Computed values

Calculations on CpH adsorbed on Ni-terminated δ-Ni2Si(100) (axes b < a < c) precovered with 15.3 Si per nm² (simulation cell of 1.05 nm² in the surface plane) with r2SCAN+rVV10//rev-vdW-DF2 (remark: the same calculation in rev-vdW-DF2 missed its lab check on clean surfaces) yield an adsorption energy (negative values indicate binding) of -1.55 eV and an adsorption energy penalty vs. the clean surface (positive = weaker binding) of 0.86 eV.